{"compound": "the reactant complex of the gas-phase ligand exchange Ga(CH3)F2 + Al(CH3)3 → Ga(CH3)2F + Al(CH3)2F", "system": "singlet", "method": "ωB97X-D3(BJ)", "Ga-F bond length (bond that breaks during the reaction) [Å]": 1.77, "Mayer bond order for the gallium–fluorine bond that undergoes cleavage in the reaction": 0.97, "Al-C bond length (bond that breaks during the reaction) [Å]": 2.20, "Mayer bond order for the aluminum–carbon bond that undergoes cleavage in the reaction": 0.54, "r(Ga–C) for the bond made in the reaction [Å]": 2.08, "Ga-C MBO (bond formed on reaction)": 0.62}